cubic intermetallic ScZrCoZn (F-43m), Hf_Zr defect, 25% Hf / PBEsol / mean density of states in a window of roughly ±0.4 eV centred on E_F 0.811 states/eV per atom
VCo4Ni (C2/m) / PBEsol+DMFT / calculated energy gap 0.00 eV
KNaCu2Te2 (P-3m1), (11-20) surface, 11.0 Å film / PBEsol+D3(BJ) (remark: doubtful: it includes the strain energy of another functional's geometry) / E_surf 0.72 J m⁻²
tetragonal palladium copper antimonide (Pd5Cu2Sb) (I4/mmm), (100)-oriented surface, 6.1 Å film / r2SCAN / mean density of states in a window of roughly ±0.2 eV centred on E_F 0.482 states/eV per atom
monoclinic calcium hafnium lead oxide (Ca2HfPbO6) (P21/c) / r2SCAN / calculated direct band gap 3.092 eV
monoclinic vanadium aluminum germanide (V8AlGe2) (C2/m) / MACE-MPA-0 (machine-learned potential) / K_0 171 GPa
orthorhombic intermetallic Fe4PdNi7 (Cmmm) / PBEsol+DMFT / largest local d moment surviving at long times in the paramagnet 2.158 μ_B / largest unscreened (instantaneous) d-shell local moment 2.543 μ_B
MgCuP (P4/nmm) / PET-OMat-S (machine-learned potential) / K_0 93 GPa